DFT results

solid Si3O3Cl6 (SMILES Cl[Si]1(Cl)O[Si](Cl)(Cl)O[Si](Cl)(Cl)O1) (molecular crystal, space group P-1, 2 formula units per primitive cell) was studied in rev-vdW-DF2 (remark: this method missed its lab check on differences between like compounds; this functional's sublimation energies depend on the pseudopotentials), where its static sublimation energy (no vibrations) equals 84.0 kJ/mol, its sublimation enthalpy at 298 K equals 79.3 kJ/mol, its energy to separate the crystal into unrelaxed molecules equals 84.3 kJ/mol and its energy change of a free molecule on relaxing from its shape in the crystal equals -0.3 kJ/mol.

solid In2(tmeda)(Me)6 (molecular solid, space group: P21/c, formula units per primitive cell: 2, packing: hypothetical, from the Ga analog) was studied in r2SCAN-D4//rev-vdW-DF2 (remark: the same calculation in rev-vdW-DF2 missed its lab check on differences between like compounds; the real compound may be bridged, and far less volatile), where its static sublimation energy (no vibrations) equals 113.4 kJ/mol, its sublimation enthalpy at 298 K equals 106.7 kJ/mol and its D4 dispersion part of the static sublimation energy equals 69.1 kJ/mol.

Within rev-vdW-DF2, the solid-to-gas transition of ZrF<sub>4</sub> (framework structure, space group P42/m, 8 formula units per primitive cell) (remark: this method missed its lab check on differences between like compounds; this functional's sublimation energies depend on the pseudopotentials) is found to have a static sublimation energy (no vibrations) of 199.6 kJ/mol and a sublimation enthalpy at 298 K of 195.1 kJ/mol.

Within rev-vdW-DF2, solid Sn(tBu)2(OAc)2 (molecular crystal, sp. gr. P21/c, Z(primitive) = 4) (remark: this method missed its lab check on differences between like compounds; this functional's sublimation energies depend on the pseudopotentials) is found to have a static sublimation energy (no vibrations) of 114.1 kJ/mol, a sublimation enthalpy at 298 K (estimated as the static energy minus 2RT) of 109.1 kJ/mol, an energy to separate the crystal into unrelaxed molecules of 125.5 kJ/mol and an energy change of a free molecule on relaxing from its shape in the crystal of -11.4 kJ/mol.

Within r2SCAN-D4//rev-vdW-DF2, solid-state Au(PF<sub>3</sub>)Cl (molecular crystal, space group Pnma, Z = 4) (remark: the same calculation in rev-vdW-DF2 missed its lab check on differences between like compounds) is found to have a static sublimation energy (no vibrations) of 89.0 kJ/mol, a sublimation enthalpy at 298 K of 84.2 kJ/mol and a D4 dispersion part of the static sublimation energy of 32.5 kJ/mol.

solid-state Lu(C<sub>5</sub>H<sub>5</sub>)<sub>3</sub> (molecular crystal, space group P212121, 4 formula units per primitive cell, hypothetical packing copied from the Yb analogue) was studied in PBE0-D4//rev-vdW-DF2 (remark: the same calculation in rev-vdW-DF2 missed its lab check on differences between like compounds), where its static sublimation energy (no vibrations) equals 101.9 kJ/mol, its sublimation enthalpy at 298 K equals 96.4 kJ/mol and its D4 dispersion part of the static sublimation energy equals 103.2 kJ/mol.

solid Zr(C8H16NO)4 (C8H16NO has SMILES CC(C)N=C([O-])C(C)(C)C) (molecular crystal, space group Cc, 2 formula units per primitive cell) was studied in r2SCAN+rVV10//rev-vdW-DF2 (remark: the same calculation in rev-vdW-DF2 missed its lab check on differences between like compounds), where its static sublimation energy (no vibrations) equals 166.6 kJ/mol and its sublimation enthalpy at 298 K equals 163.2 kJ/mol.

solid Co2Sn2(Me)6(C2)(CO)6 (C2 has SMILES [C-]#[C-]) (molecular crystal, space group P-1, 2 formula units per primitive cell) was studied in r2SCAN-D4//rev-vdW-DF2 (remark: the same calculation in rev-vdW-DF2 missed its lab check on differences between like compounds), where its static sublimation energy (no vibrations) equals 117.3 kJ/mol, its sublimation enthalpy at 298 K (estimated as the static energy minus 2RT) equals 112.4 kJ/mol and its D4 dispersion part of the static sublimation energy equals 76.3 kJ/mol.

the sublimation 1/2 Ga2(dmap)2(Me)4(s) → GaC7H18NO(g) (hypothetical molecular crystal built by substitution in the In analogue's structure, P21/c, 4 f.u. in the primitive cell, crystallographic disorder replaced by an ordered arrangement) was studied in PBE0-D4//rev-vdW-DF2 (remark: the same calculation in rev-vdW-DF2 missed its lab check on differences between like compounds), where its static sublimation energy (no vibrations) equals 101.4 kJ/mol and its sublimation enthalpy at 298 K (estimated as the static energy minus 2RT) equals 96.4 kJ/mol.

Within r2SCAN+rVV10//rev-vdW-DF2, the sublimation 1/2 Cu2(C12H30N5Si2)2(s) → CuC12H30N5Si2(g) (C12H30N5Si2 has SMILES CN(C)C(=N[Si](C)(C)C)N=C([N-][Si](C)(C)C)N(C)C) (molecular crystal, sp. gr. C2/c, Z(primitive) = 2) (remark: the same calculation in rev-vdW-DF2 missed its lab check on differences between like compounds) is found to have a static sublimation energy (no vibrations) of 236.8 kJ/mol and a sublimation enthalpy at 298 K (estimated as the static energy minus 2RT) of 231.8 kJ/mol.